First-principles data

Sb substituting for Si at the (114)[1-10] symmetric tilt grain boundary in C11b WSi2, substituting on the most open Si site, one solute atom per 0.82 nm² by r²SCAN (remark: not checked against measurements) -> E_seg relative to a substitutional site in bulk WSi2 (negative if bound) -0.93 eV